Within r2SCAN, La2YRh4Ga3 (P-4m2) is found to have a mean interband ε2 from 800 to 2500 nm of 29.
Within r2SCAN, PdAuZnAl (F-43m) is found to have a mean interband ε2 from 800 to 2500 nm of 6.3.
TaNb2Ir3 (P4/mmm) was studied in r2SCAN, where its mean interband ε2 from 800 to 2500 nm equals 16.
Within r2SCAN, CaPdGa2Ge (Imm2) is found to have a mean interband ε2 from 800 to 2500 nm of 19.